DFT results

Calculations on ordered Cs0.5K0.5ClO4 (R-3m) with r²SCAN yield a theoretical minimum direct band gap of 6.69 eV.
With HSE, we obtain for Na5AuAs2 (R-3m) a theoretical minimum direct band gap of 1.42 eV, a theoretical band gap with SOC of 0.79 eV and a theoretical smallest same-k valence-to-conduction gap with SOC of 1.33 eV.